Crystal  Symmetry  Case  Functional  Result
Pd12In3Sb  P4/mmm  -  DFT (r2SCAN)  formation energy -0.5 eV/atom
HfTa2Mo  P4/mmm  -  DFT (r2SCAN)  states at the Fermi level 1.21 per eV per atom
AgPd(CO3)2  P-1  -  DFT (r2SCAN)  electrons per atom (filled shells, Ag 4d) 9.9; band centre from the valence band top (filled shells, Ag 4d) -1.50 eV; electrons per atom (filled shells, Pd 4d) 8.3; band centre from the valence band top (filled shells, Pd 4d) -3.13 eV; electrons per atom (filled shells, C 2p) 1.4; band centre from the valence band top (filled shells, C 2p) -7.44 eV
V2CrCoIr2Al2  P-4m2  -  DFT (r2SCAN)  unscreened plasma energy of free electrons 2.29 eV; least unscreened plasma energy over polarisations 2.12 eV; lowest plasmon 20.22 eV; sunlight absorbed by an opaque piece 48 %; daylight through a 10 nm film 16 %; width of hyperbolic range 0.00 eV
La3ScO6  Cmc21  -  hybrid DFT (HSE06)  theoretical least direct gap 5.47 eV; theoretical band gap with spin-orbit coupling 5.41 eV
Ta3FeRu2  Cmmm  ruthenium-99 Mössbauer spectra  DFT (r2SCAN)  isomer shift against Ru metal (Ru) 0.08 mm/s; quadrupole coupling (Ru) 0.15 mm/s; field gradient Vzz (Ru) 1.90 ×10²¹ V/m²; field gradient's asymmetry (Ru) 0.45
MnTi4Te8  C2/m  -  r2SCAN+rVV10  formation energy -0.8 eV/atom
Mn2FeAlO6  P1  -  r2SCAN+U  mean Bader charge (Mn) 1.84 e; mean Bader charge (Fe) 1.90 e; mean Bader charge (Al) 2.59 e; mean Bader charge (O) -1.36 e